DFT results

r2SCAN meta-GGA gives monoclinic Ba1 I5 La1 (C2/c) a mean clamped-ion dielectric constant of 4.673 and a n_avg (long-wavelength limit, mean over directions) of 2.162.